Computed values

When the reaction O-SiH2(NEt2)* + OH → O-SiH(NEt2)(OH)* + H (ligand's substitution by a radical; following O-H* + SiH2(NEt2)2 → O-SiH2(NEt2)* + HNEt2; the grafted Si is bonded to one O of the surface) on SiO₂(101) surface (α-cristobalite) bearing 4.9 OH/nm² as single silanols (1.63 nm² cell) is calculated with ωB97M-V//r2SCAN+rVV10 (remark: not checked against measurements; includes a rearrangement after desorption), the product desorption energy is -0.42 eV.